- rock-salt LiI(100)/hexagonal CaAgAs(10-10), coincidence cell 2: r²SCAN+rVV10 work of separation 0.707 J/m², shortest distance across 2.53 Å, interface dipole -0.187 eV
- In3ClF2 in R3: r²SCAN+rVV10 shear modulus 5 GPa, Young's modulus 15 GPa
- Pm-3m Pd3Sn(111) on F-43m BAs(111)A, fit 3: r²SCAN+rVV10 shortest distance across 2.13 Å, interface dipole 0.513 eV
- monoclinic Nb2O5(100) on a trigonal GaPO4(0001) substrate, coincidence cell 2: r²SCAN+rVV10 with HSE06 band edges valence offset (film less substrate) 0.733 eV, conduction offset (film less substrate) -1.87 eV
- tetragonal LaOF(100)/tetragonal CuGaSe2(110): r²SCAN+rVV10 work of separation 1.21 J/m², shortest distance across 1.87 Å, interface dipole -2.77 eV
- SiH/SnS2 vdW heterojunction: r²SCAN+rVV10 (remark: unreliable, as it has next to no gap) binding energy 8.05 meV/Å², spacing 2.77 Å, interface dipole -0.00640 eV
- F-43m ZnTe(110) on P21/c As2Se3(010): r²SCAN+rVV10 work of separation 0.275 J/m², shortest distance across 2.78 Å, interface dipole 0.381 eV
- CrB-type YSi in Cmcm: r2SCAN bulk modulus 93 GPa
- MgZr3N in Pm-3m, partner: Mg(0001): r²SCAN+rVV10 work of adhesion to Mg(0001) by r2SCAN+rVV10 2.56 J/m², wetting ratio with Mg(0001) by r2SCAN+rVV10 1.81
- junction between Al0.8125Ga0.1875As0.3125P0.6875 and ZnS0.25Se0.75, strained to GaAs0.375P0.625 (110): HSE06 with spin–orbit coupling hole barrier from the first layer into the second 0.373 eV, computed first layer's gap 2.09 eV, computed second layer's gap 2.52 eV
- hexagonal GaS(0001) on a hexagonal BN(0001) substrate: r²SCAN+rVV10 with HSE06 band edges valence offset (film less substrate) 0.642 eV, conduction offset (film less substrate) -2.60 eV
- monoclinic CuAl(10-1)/orthorhombic AlGaN2(010) [wurtzite (10-10)]: r²SCAN+rVV10 shortest distance across 1.81 Å, interface dipole 0.0835 eV
- fcc Ag(111)/cubic Li2Te(111): r²SCAN+rVV10 shortest distance across 2.62 Å, interface dipole 1.48 eV
- junction between Al0.1875Ga0.8125N and In0.375Ga0.625N, strained to In0.1Ga0.9N (0001): HSE06 with spin–orbit coupling (remark: this method failed a lab check: barrier for holes) hole barrier from the first layer into the second -0.437 eV
- (10-12)-oriented PbGe2O6 surface in P-31m: r2SCAN surface energy 1.20 J/m2
- cubic BaZrO3(100) covered by bcc Mo(100): r²SCAN+rVV10 with HSE06 band edges (remark: this method failed a lab check: a barrier's change between two metals on one substrate) electron barrier 0.936 eV, hole barrier 3.74 eV